Calculated properties

single gas-phase pair of neutral Re atoms, lowest-lying state found, rV(r)/(Z_1Z_2) in atomic units | scalar-relativistic r2SCAN (remark: not checked against measurements) | interatomic screening function at 0.45 Å separation 0.0412 | interatomic screening function at 0.5 Å separation 0.0322 | interatomic screening function at 0.6 Å separation 0.0195 | interatomic screening function at 0.7 Å separation 0.0123 | interatomic screening function at 0.8 Å separation 0.00796 | interatomic screening function at 0.9 Å separation 0.00519
isolated Cl⁰–Ru⁰ atom pair, lowest-lying state found, rV(r)/(Z_1Z_2) in atomic units | scalar-relativistic r2SCAN (remark: not checked against measurements) | interatomic screening function at 0.25 Å separation 0.187 | interatomic screening function at 0.3 Å separation 0.148 | interatomic screening function at 0.35 Å separation 0.120 | interatomic screening function at 0.4 Å separation 0.0960 | interatomic screening function at 0.45 Å separation 0.0771 | interatomic screening function at 0.5 Å separation 0.0629